Computed values

According to PBEsol, TiWN₂(11-20) in P3m1 (4.6 Å film) has a computed E_gap of 0.00 eV.
At the r²SCAN+D3(BJ) level, TiPdSi(001) in Pnma (7.4 Å film) shows a computed E_gap of 0.00 eV.
At the vdW-DF3-opt1 level, MgRh₂Al in P4/mmm shows a computed E_gap of 0.00 eV.
According to HSE06, Ag₂Zn₃Ga₂(001) in C2/m (19.6 Å film) has a computed E_gap of 0.00 eV.
According to LDA, Cs₂TlMnCl₆(110) in Fm-3m (14.9 Å film) has a computed E_gap of 0.00 eV.
At the r²SCAN level, NbNi3 in Fmmm shows a computed E_gap of 0.00 eV.
At the HSE06 level, a thin film exposing the (10-11) face of Ta₆Al₇ (about 13 Å thick, with Si for the outermost Al) shows a computed E_gap of 0.00 eV.
According to HSE06, Ga₄NP₂As(11-20) in P3m1 (7.4 Å film) has a computed E_gap of 1.89 eV.
According to rVV10, a 2D form of ZrTi₂Sn₂S₁₀ in C2/m (2 layers) has a computed E_gap of 0.49 eV.
According to HSE06, Au₃Sb₂(010) in Pbam (4.2 Å film) has a computed E_gap of 0.00 eV.
According to PBEsol, LuPdPb in P-62m has a computed E_gap of 0.00 eV.
According to DSH, AuCoO₂ in P6₃/mmc has a computed E_gap of 1.91 eV.
At the HSE06 level, Co₂ZnAl₃(101) in P4/mmm (5.5 Å film) shows a computed E_gap of 0.00 eV.
According to r²SCAN+rVV10, Ti₃V₂C₅(010) in C2/m (8.4 Å film) has a computed E_gap of 0.00 eV.
At the LDA level, CaHgBr₂(11-20) in R-3m (6.2 Å film) shows a computed E_gap of 2.67 eV.
According to r²SCAN-L, Mg₂Au₃Ag₃ in Immm has a computed E_gap of 0.00 eV.
According to HSE12, a (110) film of Zr5In3 (about 8 Å thick ({101} on the underlying tetragonal axes), with Sn for the outermost In) has a computed E_gap of 0.00 eV.
According to r²SCAN, half-Heusler HfRhAs in F-43m has a computed E_gap of 0.69 eV.
At the LDA level, magnesium sulphate (MgSO₄) in I-4 shows a computed E_gap of 5.48 eV.
At the HSE12s level, a 2D form of cadmium(II) bromide (CdBr₂) in R-3m (2 layers) shows a computed E_gap of 4.45 eV.
According to HSE06, the (100) surface of Zr3Al2 in P42/mnm (7.6 Å film) has a computed E_gap of 0.00 eV. Experiment gives bulk Zr3Al2 (P42/mnm) a band gap of 0 eV (metallic, no gap).
According to HISS, ZrTi₂GeO₈(100) in Cmm2 (9.7 Å film) has a computed E_gap of 3.72 eV.
At the HSE06 level, MgRuIrGe(110) in F-43m (8.5 Å film) shows a computed E_gap of 0.00 eV.
At the PBEsol level, CuMgP₂O₇ in C2/c shows a computed E_gap of 0.00 eV.